First-principles data

* CdPb3S3Se [Pmmm]: r2SCAN density 7.327 g/cm³, mean distance to the nearest neighbour 2.903 Å, lattice constant a 4.171 Å, lattice constant b 5.904 Å, lattice constant c 8.368 Å, mean distance from the Cd site to its 6 nearest neighbours 2.873 Å
* orthorhombic Rb (rubidium) [Fddd]: r2SCAN density 1.459 g/cm³, lattice constant a 4.915 Å, lattice constant b 17.78 Å, lattice constant c 17.80 Å; vs expt.: Rb (Im-3m): density 1.52 g/cm³ (printed as specific gravity)
* cubic InVO4 (indium vanadate) [F-43m]: HSE06 density 2.446 g/cm³, mean distance to the nearest neighbour 1.741 Å, lattice constant a 8.545 Å, mean distance from the V site to its 4 nearest neighbours 1.686 Å; vs expt.: InVO4 (phase not stated): density 4.61 g/cm³ (crystalline phase)
* trigonal Al3GaN3As [P3m1]: r2SCAN+rVV10 density 4.077 g/cm³, mean distance to the nearest neighbour 1.965 Å, lattice constant a 3.050 Å, lattice constant c 13.53 Å, mean distance from the As site to its 7 nearest neighbours 2.976 Å